DFT results

When an O atom (neighbours Ga at 2.03 Å (which has 5 O), Zn at 2.03 Å (4 O), Zn at 2.07 Å (4 O), Zn at 2.12 Å (4 O)) in a-GaZnO (Ga:Zn = 1:5) (pristine, quenched model 6) is calculated with HSE06 ΔSCF on r²SCAN geometries (remark: not checked against measurements; a learned potential made the glass), the O 1s core-level binding energy shift relative to the O average in the defect-free film is -0.04 eV.
When an O atom (bonded to 2 Si at 1.61 to 1.62 Å with an angle of 132°; 2.2 Å from the defect's centre; 5.7 Å into the amorphous SiO2 from the other interface) at an O vacancy (charge 0; 5.8 Å into the amorphous SiO2 from the interface) in a stack of orthorhombic Hf0.5Zr0.5O2(100)/amorphous SiO2 stack is calculated with HSE06 ΔSCF (remark: atoms' shifts narrowly missed their lab check; one small model of the interface; the alloy is an ordered stand-in), the defect-induced shift in the O 1s binding energy of the same atom is -0.12 eV.
We ran r²SCAN ΔSCF on the Al vacancy next to the O vacancy in rhombohedral LAO (R-3c, rhombohedral) (charge -3, atom: O with 1 Al at 1.81 Å and 4 La at 2.40 to 2.70 Å, 2.0 Å from the defect) (remark: such values missed their lab check) and found that its ΔEB(O 1s) relative to the perfect crystal is -1.22 eV, its initial-state contribution to the O 1s core-level shift relative to the perfect crystal is -0.99 eV and its core-hole screening component of the oxygen 1s XPS chemical shift vs. the defect-free crystal is -0.23 eV.
We ran HSE06 ΔSCF on an O atom (bonded to 2 Si at 1.61 to 1.62 Å with an angle of 124°; 5.2 Å from the defect's centre; 2.7 Å into the amorphous SiO2 from the interface) at an O vacancy (charge 0; 0.5 Å into the amorphous Al2O3 from the interface) in a stack of Al2O3 on SiO2 (both amorphous) (remark: atoms' shifts narrowly missed their lab check; one small model of the interface) and found that its defect-induced shift in the O 1s binding energy of the same atom is -0.04 eV.
We ran r²SCAN ΔSCF on HSE06 geometries on an O atom (bonded to 1 Zn at 1.93 Å and 2 Hf at 2.00 to 2.16 Å; 3.5 Å from the defect's centre; 1.2 Å into the amorphous HfO2 from the interface) at an O vacancy (charge +2; 2.0 Å into the amorphous InGaZn4O7 from the interface) in a stack of amorphous HfO2 on amorphous InGaZn4O7 (remark: atoms' shifts narrowly missed their lab check; one small model of the interface; includes a wider rearrangement of the stack; atoms move off their sites) and found that its defect-induced shift in the O 1s binding energy of the same atom is 1.19 eV.
We ran r²SCAN ΔSCF on Mg substituting for Ti next to an interstitial H atom in rutile (titania) (charge -1, atom: O with 2 Ti at 1.85 to 1.89 Å and 1 Mg at 2.05 Å, 2.1 Å from the defect) (remark: such values missed their lab check) and found that its ΔEB(O 1s) relative to the perfect crystal is -0.20 eV, its initial-state contribution to the O 1s core-level shift relative to the perfect crystal is -0.32 eV and its core-hole screening component of the oxygen 1s XPS chemical shift vs. the defect-free crystal is 0.12 eV.
When Al substituting for Ga next to Ge substituting for Ga in monoclinic gallium(III) oxide (charge +1, on the Ga site with 6 O at 1.94 to 2.07 Å and the Ga site with 4 O at 1.84 to 1.87 Å, atom: O with 1 Ge at 1.77 Å, 1 Al at 1.96 Å and 1 Ga at 2.03 Å, 1.8 Å from the defect) is calculated with r²SCAN ΔSCF (remark: such values missed their lab check), the O 1s core-level shift relative to the same site in the perfect crystal is 1.08 eV, the O 1s BE shift referenced to the mean over O sites in the pristine host is 0.86 eV, the initial-state component of the oxygen 1s XPS chemical shift, referenced to the same crystallographic site in the defect-free host is 0.95 eV and the final-state term of the O 1s CLS (referenced to the equivalent site in the defect-free bulk) is 0.13 eV.
When an O atom (bonded to 3 Hf at 2.01 to 2.21 Å; 0.3 Å from the defect's centre; 3.2 Å into the amorphous HfO2 from the SiO2/HfO2 interface nearest the channel's upper face) at an O vacancy (charge +2; 3.5 Å into the amorphous HfO2 from the SiO2/HfO2 interface nearest the channel's upper face) in a stack of HfO2/SiO2/(001) Si heterostructure is calculated with PBEsol ΔSCF on HSE06 geometries (remark: atoms' shifts narrowly missed their lab check; one small model of the interface; atoms move off their sites; the defect has rebonded away from its first site; a final state kept from drawing electrons into an empty level; includes this model's interface dipole), the ΔEB(O 1s) relative to the average inside the defect-free amorphous SiO2 on the upper channel surface is -1.02 eV, the initial-state component of the O 1s BE shift with respect to the mean line in the undefected amorphous SiO2 on the channel's upper face is 0.28 eV and the final-state ΔEB of O 1s relative to the mean line in amorphous SiO2 on the channel's upper surface without the defect is -1.30 eV.
When an O atom (bonded to 3 Si at 1.75 to 1.86 Å; 4.3 Å from the defect's centre; 0.1 Å into the amorphous SiO2 from the Si/SiO2 interface at the channel's lower face) at an O vacancy (charge +2; 1.7 Å into the amorphous SiO2 from the SiO2/Hf0.5Zr0.5O2 interface nearest the channel's lower face) in a stack of Hf0.5Zr0.5O2/SiO2/(001) Si heterostructure is calculated with HSE06 ΔSCF (remark: atoms' shifts narrowly missed their lab check; one small model of the interface), the ΔEB(O 1s) relative to the average inside the defect-free amorphous SiO2 on the upper channel surface is 1.25 eV.
We ran HSE06 ΔSCF on an O atom (bonded to 2 Si at 1.61 Å with an angle of 140°; 3.6 Å from the defect's centre; 3.0 Å into the amorphous SiO2 from the interface) at a Si dangling bond (backed by three Si, a centre of the Pb family) with added SH (charge 0; 0.3 Å into the amorphous SiO2 from the interface) in a stack of SiO2 on Si(001) (model 3) (remark: atoms' shifts narrowly missed their lab check; one small model of the interface) and found that its defect-induced shift in the O 1s binding energy of the same atom is -0.18 eV.
We ran HSE06 ΔSCF on an O atom (bonded to 3 Al at 1.81 to 2.02 Å; 4.3 Å from the defect's centre; 5.2 Å into the amorphous Al2O3 from the interface) at an O vacancy (charge +2; 5.1 Å into the amorphous Al2O3 from the interface) in a stack of Al2O3 on InGaZn4O7 (both amorphous) (remark: atoms' shifts narrowly missed their lab check; one small model of the interface; includes a wider rearrangement of the stack) and found that its O 1s binding energy shift relative to the average inside the defect-free amorphous Al2O3 is 0.76 eV.
We ran RPBE ΔSCF on r²SCAN+rVV10 geometries on an O atom (bonded to H, and to 4 Cu of the surface) of intact adsorbed OH on bare Cu(100) slab (surface coverage 0.99 nm⁻²) (remark: not checked against measurements) and found that its shift in O 1s core ionisation energy (binding energy plus adsorbate-free surface work function) relative to oxygen attached to 2 H in H2O gas is -4.14 eV.
We ran HSE06 ΔSCF on an O atom (bonded to 3 Al at 1.82 to 2.11 Å; 4.7 Å from the defect's centre; 6.7 Å into the amorphous Al2O3 from the interface) at an O vacancy (charge +2; 3.8 Å into the amorphous Al2O3 from the interface) in a stack of Al2O3 on Si(001) (remark: atoms' shifts narrowly missed their lab check; one small model of the interface; includes a wider rearrangement of the stack; an unsure alignment) and found that its defect-induced shift in the O 1s binding energy of the same atom is 1.61 eV.
We ran r²SCAN ΔSCF on HSE06 geometries on an O atom (bonded to 3 Al at 1.75 to 1.89 Å; 2.7 Å from the defect's centre; 2.6 Å into the amorphous Al2O3 from the interface) at an O vacancy with 2 N in place of 2 O beside it (charge +2; 0.6 Å into the amorphous Al2O3 from the interface) in a stack of Al2O3 on InGaZnO4 (both amorphous) (remark: atoms' shifts narrowly missed their lab check; one small model of the interface; includes a wider rearrangement of the stack; an unsure alignment; atoms move off their sites) and found that its O 1s binding energy shift relative to the average inside the defect-free amorphous Al2O3 is 0.86 eV.
When an O atom (bonded to 2 Si at 1.58 to 1.61 Å with an angle of 147°; 3.0 Å from the defect's centre; 2.6 Å into the amorphous Si2N2O from the interface) at a Si dangling bond (backed by two N and one O) with added F (charge 0; 3.2 Å into the amorphous Si2N2O from the interface) in a stack of Si2N2O on Si(001) is calculated with r²SCAN ΔSCF on HSE06 geometries (remark: atoms' shifts narrowly missed their lab check; one small model of the interface), the O 1s binding energy shift relative to the average inside the defect-free amorphous Si2N2O is -0.15 eV.
We ran r²SCAN ΔSCF on HSE06 geometries on an O atom (bonded to 3 Al at 1.83 to 2.13 Å and 1 In at 2.36 Å; 2.3 Å from the defect's centre; 2.0 Å into the amorphous Al2O3 from the interface) at an O vacancy (charge 0; 1.2 Å into the amorphous Al2O3 from the interface) in a stack of Al2O3 on In3GaZn2O8 (both amorphous) (remark: atoms' shifts narrowly missed their lab check; one small model of the interface) and found that its O 1s binding energy shift relative to the average inside the defect-free amorphous Al2O3 is 0.28 eV.